Relaxed structures from a DFT study of the step Ge2H6(g) → GeH3* + GeH3* (at the two atoms of one dimer (bare Ge and bare Ge)) on otherwise H-covered Ge(001)-2×1

They can include metastable forms, forms that only their symmetry keeps from distorting, and reference structures, such as a clean host or a free molecule. Many lattices were held, and may come from another functional. Learned potentials proposed many of the starting structures, and made any amorphous part.

A slab (114 Ge and 52 H atoms), relaxed in r2SCAN+rVV10 with the first 64 atoms held:
166
Lattice="16.001 0 0 0 16.001 0 0 0 22" pbc="T T F"
H 2 0.829 4.75
H 6 0.829 4.75
H 10.001 0.829 4.75
H 14.001 0.829 4.75
H 2 3.171 4.75
H 6 3.171 4.75
H 10.001 3.171 4.75
H 14.001 3.171 4.75
H 2 4.829 4.75
H 6 4.829 4.75
H 10.001 4.829 4.75
H 14.001 4.829 4.75
H 2 7.171 4.75
H 6 7.171 4.75
H 10.001 7.171 4.75
H 14.001 7.171 4.75
H 2 8.83 4.75
H 6 8.83 4.75
H 10.001 8.83 4.75
H 14.001 8.83 4.75
H 2 11.172 4.75
H 6 11.172 4.75
H 10.001 11.172 4.75
H 14.001 11.172 4.75
H 2 12.83 4.75
H 6 12.83 4.75
H 10.001 12.83 4.75
H 14.001 12.83 4.75
H 2 15.172 4.75
H 6 15.172 4.75
H 10.001 15.172 4.75
H 14.001 15.172 4.75
Ge 2 2 5.75
Ge 6 2 5.75
Ge 10.001 2 5.75
Ge 14.001 2 5.75
Ge 2 6 5.75
Ge 6 6 5.75
Ge 10.001 6 5.75
Ge 14.001 6 5.75
Ge 2 10.001 5.75
Ge 6 10.001 5.75
Ge 10.001 10.001 5.75
Ge 14.001 10.001 5.75
Ge 2 14.001 5.75
Ge 6 14.001 5.75
Ge 10.001 14.001 5.75
Ge 14.001 14.001 5.75
Ge 0 2 7.164
Ge 4 2 7.164
Ge 8.001 2 7.164
Ge 12.001 2 7.164
Ge 0 6 7.164
Ge 4 6 7.164
Ge 8.001 6 7.164
Ge 12.001 6 7.164
Ge 0 10.001 7.164
Ge 4 10.001 7.164
Ge 8.001 10.001 7.164
Ge 12.001 10.001 7.164
Ge 0 14.001 7.164
Ge 4 14.001 7.164
Ge 8.001 14.001 7.164
Ge 12.001 14.001 7.164
Ge 4.032 0 8.579
Ge 7.97 0 8.579
Ge 12.032 0 8.579
Ge 15.97 0 8.579
Ge 4.031 4 8.579
Ge 7.969 4 8.578
Ge 12.033 4 8.578
Ge 15.971 4 8.579
Ge 4.031 8 8.579
Ge 7.969 8.001 8.579
Ge 12.032 8 8.579
Ge 15.97 8.001 8.579
Ge 4.031 12 8.579
Ge 7.968 12.001 8.578
Ge 12.033 12.001 8.579
Ge 15.97 12.001 8.579
Ge 2 0 9.913
Ge 10.001 0 9.914
Ge 2 4.001 9.915
Ge 10 3.998 9.91
Ge 2 8 9.915
Ge 10.001 8.001 9.912
Ge 2 12 9.915
Ge 10.001 12.003 9.91
Ge 6.001 0 10.081
Ge 14.001 0 10.082
Ge 6 4.001 10.081
Ge 14.001 4.001 10.081
Ge 6 8.001 10.081
Ge 14.001 8.001 10.081
Ge 6 12 10.081
Ge 14.001 12 10.081
Ge 2 2 11.284
Ge 10.001 2.001 11.284
Ge 2 6.001 11.286
Ge 9.999 5.999 11.279
Ge 2.001 10 11.287
Ge 10.002 10.002 11.28
Ge 2 14.001 11.284
Ge 10.001 14.001 11.284
Ge 6 2 11.549
Ge 14.001 2.001 11.549
Ge 6.001 6.001 11.55
Ge 14.001 6.002 11.549
Ge 6.001 10 11.55
Ge 6.001 14 11.549
Ge 14.001 14.001 11.549
Ge 14.001 10 11.55
Ge 0.116 2.001 12.847
Ge 3.884 2 12.847
Ge 8.117 2.001 12.846
Ge 11.885 2.001 12.847
Ge 3.886 6 12.849
Ge 8.118 6.004 12.846
Ge 11.881 6.004 12.84
Ge 0.115 10.001 12.849
Ge 8.12 9.998 12.842
Ge 11.883 9.998 12.845
Ge 0.116 14.001 12.847
Ge 3.885 14.001 12.847
Ge 8.117 14 12.847
Ge 11.885 14 12.846
Ge 0.115 6.001 12.85
Ge 3.886 10 12.85
Ge 0.75 0.001 14.114
Ge 3.25 0 14.114
Ge 8.751 0 14.113
Ge 11.251 0 14.113
Ge 0.75 4 14.115
Ge 3.251 4 14.115
Ge 8.751 4.001 14.114
Ge 11.251 4.003 14.112
Ge 0.751 8.001 14.115
Ge 3.25 8 14.115
Ge 8.746 8.002 14.129
Ge 11.255 7.999 14.127
Ge 0.75 12.001 14.115
Ge 3.25 12.001 14.115
Ge 8.75 11.999 14.112
Ge 11.251 12 14.114
H 0.209 0 15.563
H 3.792 0.001 15.563
H 8.209 -0.001 15.563
H 11.792 0 15.562
H 0.209 3.999 15.565
H 3.793 4.001 15.564
H 8.21 3.995 15.563
H 11.794 4.005 15.561
H 0.219 8.001 15.568
H 3.782 8 15.568
H 0.208 12.001 15.564
H 3.792 12.003 15.564
H 8.207 11.998 15.562
H 11.792 12.006 15.563
H 13.622 7.684 16.362
Ge 7.889 8.036 16.393
Ge 12.117 7.963 16.389
H 6.384 8.316 16.371
H 8.132 6.694 17.084
H 11.876 9.304 17.083
H 11.427 6.862 17.198
H 8.582 9.136 17.201

A slab (114 Ge and 52 H atoms), relaxed in rev-vdW-DF2 with the first 64 atoms held:
166
Lattice="16.001 0 0 0 16.001 0 0 0 22" pbc="T T F"
H 2 0.829 4.75
H 6 0.829 4.75
H 10.001 0.829 4.75
H 14.001 0.829 4.75
H 2 3.171 4.75
H 6 3.171 4.75
H 10.001 3.171 4.75
H 14.001 3.171 4.75
H 2 4.829 4.75
H 6 4.829 4.75
H 10.001 4.829 4.75
H 14.001 4.829 4.75
H 2 7.171 4.75
H 6 7.171 4.75
H 10.001 7.171 4.75
H 14.001 7.171 4.75
H 2 8.83 4.75
H 6 8.83 4.75
H 10.001 8.83 4.75
H 14.001 8.83 4.75
H 2 11.172 4.75
H 6 11.172 4.75
H 10.001 11.172 4.75
H 14.001 11.172 4.75
H 2 12.83 4.75
H 6 12.83 4.75
H 10.001 12.83 4.75
H 14.001 12.83 4.75
H 2 15.172 4.75
H 6 15.172 4.75
H 10.001 15.172 4.75
H 14.001 15.172 4.75
Ge 2 2 5.75
Ge 6 2 5.75
Ge 10.001 2 5.75
Ge 14.001 2 5.75
Ge 2 6 5.75
Ge 6 6 5.75
Ge 10.001 6 5.75
Ge 14.001 6 5.75
Ge 2 10.001 5.75
Ge 6 10.001 5.75
Ge 10.001 10.001 5.75
Ge 14.001 10.001 5.75
Ge 2 14.001 5.75
Ge 6 14.001 5.75
Ge 10.001 14.001 5.75
Ge 14.001 14.001 5.75
Ge 0 2 7.164
Ge 4 2 7.164
Ge 8.001 2 7.164
Ge 12.001 2 7.164
Ge 0 6 7.164
Ge 4 6 7.164
Ge 8.001 6 7.164
Ge 12.001 6 7.164
Ge 0 10.001 7.164
Ge 4 10.001 7.164
Ge 8.001 10.001 7.164
Ge 12.001 10.001 7.164
Ge 0 14.001 7.164
Ge 4 14.001 7.164
Ge 8.001 14.001 7.164
Ge 12.001 14.001 7.164
Ge 4.03 0 8.622
Ge 7.972 0 8.622
Ge 12.03 0 8.622
Ge 15.972 0 8.622
Ge 4.028 4 8.622
Ge 7.968 4 8.619
Ge 12.031 4 8.62
Ge 15.973 4 8.621
Ge 4.028 8 8.621
Ge 7.971 8.001 8.62
Ge 12.031 8 8.62
Ge 15.973 8.001 8.621
Ge 4.028 12.001 8.621
Ge 7.97 12.001 8.62
Ge 12.033 12.001 8.619
Ge 15.973 12.001 8.622
Ge 2 0 10.003
Ge 10.001 0 10.002
Ge 2 4 10.003
Ge 9.999 3.996 9.994
Ge 2 8 10.002
Ge 10.001 8 9.997
Ge 2 12 10.003
Ge 10.002 12.004 9.994
Ge 6.001 -0.001 10.157
Ge 14.001 0.001 10.157
Ge 5.999 4 10.156
Ge 14.002 4 10.155
Ge 6 8 10.153
Ge 14.002 8.001 10.154
Ge 6 12.001 10.155
Ge 14.002 12.001 10.156
Ge 2 2 11.417
Ge 10.001 2.001 11.415
Ge 1.999 6 11.417
Ge 9.998 5.997 11.403
Ge 2.001 10 11.417
Ge 10.004 10.004 11.403
Ge 2 14 11.416
Ge 10.001 14 11.414
Ge 6.001 2 11.66
Ge 14.001 2.001 11.66
Ge 6 6.001 11.658
Ge 14.001 6.002 11.657
Ge 6.001 9.999 11.656
Ge 14.001 10 11.659
Ge 6.001 14 11.66
Ge 14.001 14.001 11.66
Ge 0.105 2.001 13.008
Ge 3.896 2 13.008
Ge 8.107 2.004 13.007
Ge 11.896 2.003 13.007
Ge 0.103 6.001 13.008
Ge 3.896 6 13.007
Ge 8.11 6.009 13.001
Ge 11.889 6.009 12.993
Ge 0.104 10 13.008
Ge 3.898 10 13.007
Ge 8.112 9.993 12.993
Ge 11.892 9.992 13.001
Ge 0.105 14 13.008
Ge 3.896 14 13.008
Ge 8.106 13.998 13.007
Ge 11.895 13.997 13.007
Ge 0.736 -0.001 14.317
Ge 3.264 -0.001 14.318
Ge 8.737 0 14.315
Ge 11.265 0 14.315
Ge 0.735 4.001 14.319
Ge 3.264 4.001 14.318
Ge 8.738 4.006 14.314
Ge 11.266 4.009 14.312
Ge 0.738 8 14.316
Ge 3.263 8 14.315
Ge 8.74 8.003 14.317
Ge 11.262 7.998 14.317
Ge 0.736 11.999 14.318
Ge 3.265 11.999 14.318
Ge 8.736 11.993 14.312
Ge 11.264 11.995 14.315
H 0.165 -0.002 15.78
H 3.836 0 15.78
H 8.166 0 15.778
H 11.835 0 15.778
H 0.164 4.001 15.781
H 3.837 4.003 15.781
H 8.168 4.002 15.778
H 11.838 4.012 15.775
H 0.177 8 15.782
H 3.825 8 15.781
H 0.164 11.998 15.781
H 3.837 11.999 15.781
H 8.163 11.989 15.775
H 11.834 11.999 15.778
H 13.684 7.675 16.528
H 6.322 8.321 16.536
Ge 12.167 7.946 16.584
Ge 7.839 8.049 16.586
H 8.084 6.702 17.294
H 11.923 9.29 17.299
H 11.489 6.822 17.394
H 8.52 9.169 17.399

A slab (114 Ge and 52 H atoms), relaxed in PBEsol with the first 64 atoms held:
166
Lattice="16.001 0 0 0 16.001 0 0 0 22" pbc="T T F"
H 2 0.829 4.75
H 6 0.829 4.75
H 10.001 0.829 4.75
H 14.001 0.829 4.75
H 2 3.171 4.75
H 6 3.171 4.75
H 10.001 3.171 4.75
H 14.001 3.171 4.75
H 2 4.829 4.75
H 6 4.829 4.75
H 10.001 4.829 4.75
H 14.001 4.829 4.75
H 2 7.171 4.75
H 6 7.171 4.75
H 10.001 7.171 4.75
H 14.001 7.171 4.75
H 2 8.83 4.75
H 6 8.83 4.75
H 10.001 8.83 4.75
H 14.001 8.83 4.75
H 2 11.172 4.75
H 6 11.172 4.75
H 10.001 11.172 4.75
H 14.001 11.172 4.75
H 2 12.83 4.75
H 6 12.83 4.75
H 10.001 12.83 4.75
H 14.001 12.83 4.75
H 2 15.172 4.75
H 6 15.172 4.75
H 10.001 15.172 4.75
H 14.001 15.172 4.75
Ge 2 2 5.75
Ge 6 2 5.75
Ge 10.001 2 5.75
Ge 14.001 2 5.75
Ge 2 6 5.75
Ge 6 6 5.75
Ge 10.001 6 5.75
Ge 14.001 6 5.75
Ge 2 10.001 5.75
Ge 6 10.001 5.75
Ge 10.001 10.001 5.75
Ge 14.001 10.001 5.75
Ge 2 14.001 5.75
Ge 6 14.001 5.75
Ge 10.001 14.001 5.75
Ge 14.001 14.001 5.75
Ge 0 2 7.164
Ge 4 2 7.164
Ge 8.001 2 7.164
Ge 12.001 2 7.164
Ge 0 6 7.164
Ge 4 6 7.164
Ge 8.001 6 7.164
Ge 12.001 6 7.164
Ge 0 10.001 7.164
Ge 4 10.001 7.164
Ge 8.001 10.001 7.164
Ge 12.001 10.001 7.164
Ge 0 14.001 7.164
Ge 4 14.001 7.164
Ge 8.001 14.001 7.164
Ge 12.001 14.001 7.164
Ge 4.033 0 8.591
Ge 7.968 0 8.591
Ge 12.033 0 8.591
Ge 15.968 0 8.591
Ge 4.032 4 8.591
Ge 7.967 4 8.59
Ge 12.033 4 8.591
Ge 15.968 4 8.591
Ge 4.032 8 8.59
Ge 7.967 8.001 8.59
Ge 12.034 8 8.59
Ge 15.969 8.001 8.59
Ge 4.033 12 8.591
Ge 7.968 12.001 8.591
Ge 12.034 12.001 8.59
Ge 15.969 12.001 8.591
Ge 2 0 9.936
Ge 10.001 0 9.937
Ge 1.999 4 9.936
Ge 9.999 3.998 9.935
Ge 2 8 9.935
Ge 10.001 8 9.933
Ge 2.001 12.001 9.936
Ge 10.001 12.003 9.935
Ge 6 0 10.104
Ge 14.001 0 10.104
Ge 6 4 10.104
Ge 14 4 10.104
Ge 6 8.001 10.103
Ge 14.002 8 10.102
Ge 6.001 12 10.104
Ge 14.001 12.001 10.104
Ge 2 2 11.321
Ge 10 2 11.321
Ge 1.999 6.001 11.32
Ge 9.999 6 11.316
Ge 2 10 11.32
Ge 10.002 10 11.316
Ge 2 14.001 11.321
Ge 10.001 14.001 11.321
Ge 6 2 11.581
Ge 14.001 2 11.582
Ge 6 6.002 11.581
Ge 14 6.001 11.581
Ge 6.001 10 11.582
Ge 14.001 9.999 11.58
Ge 6 14.001 11.582
Ge 14.001 14.001 11.581
Ge 0.114 2 12.891
Ge 3.886 2 12.89
Ge 8.114 2.001 12.891
Ge 11.887 2 12.891
Ge 0.113 6.001 12.891
Ge 3.886 6.001 12.89
Ge 8.116 6.008 12.889
Ge 11.882 6.007 12.885
Ge 0.114 10.001 12.89
Ge 3.886 10 12.891
Ge 8.119 9.993 12.886
Ge 11.885 9.993 12.889
Ge 0.114 14.001 12.891
Ge 3.887 14.001 12.891
Ge 8.114 14 12.891
Ge 11.887 14 12.891
Ge 0.751 0 14.165
Ge 3.249 0 14.165
Ge 8.751 0 14.165
Ge 11.25 0 14.165
Ge 0.75 4 14.165
Ge 3.249 4.001 14.164
Ge 8.751 4.004 14.162
Ge 11.25 4.005 14.16
Ge 0.75 8.001 14.166
Ge 3.249 8.001 14.166
Ge 8.749 8.002 14.182
Ge 11.252 7.999 14.181
Ge 0.751 12.001 14.165
Ge 3.249 12.001 14.165
Ge 8.752 11.996 14.161
Ge 11.25 11.997 14.162
H 0.206 -0.001 15.629
H 3.794 0.001 15.629
H 8.207 -0.001 15.629
H 11.795 0.001 15.629
H 0.206 4 15.629
H 3.794 4.002 15.628
H 8.209 4.001 15.627
H 11.793 4.006 15.625
H 0.201 7.999 15.629
H 3.799 8.003 15.629
H 0.206 11.999 15.629
H 3.794 12.001 15.629
H 8.208 11.994 15.626
H 11.793 11.999 15.627
H 13.634 7.712 16.412
Ge 7.891 8.033 16.447
Ge 12.117 7.96 16.444
H 6.374 8.285 16.422
H 8.162 6.691 17.144
H 11.846 9.298 17.149
H 11.444 6.833 17.244
H 8.569 9.155 17.25
